Computed values

Within TPSSh, ordered Y₂In₀.₅Ga₀.₅N₃ (space group P2/m, #10) is found to have a calculated lowest direct bandgap of 1.821 eV.
ordered GaSe₀.₇₅S₁.₂₅ (space group P1, #1) was studied in mBJ, where its calculated lowest direct bandgap equals 1.828 eV.
thallium hexafluorophosphate (space group R3̄m, #166) was studied in GW (G₀W₀@r2SCAN), where its calculated lowest direct bandgap equals 10.21 eV.
ordered Sr₀.₅Ca₀.₅Se₂ (space group P2/c, #13) was studied in HSE, where its calculated lowest direct bandgap equals 2.242 eV.
Within DSH, RbInS₂ (space group I4̄m2, #119) is found to have a calculated lowest direct bandgap of 3.496 eV.
Within r²SCAN, CaSbO₂Cl (space group P2₁/m, #11) is found to have a calculated lowest direct bandgap of 4.298 eV.
Within HSE12+SOC, Ge₃Sn₂C₃ (space group Fmm2, #42) is found to have a calculated lowest direct bandgap of 0.675 eV.
Within GGA-PBEsol, HfAuAl (space group F4̄3m, #216) is found to have a calculated lowest direct bandgap of 0.668 eV.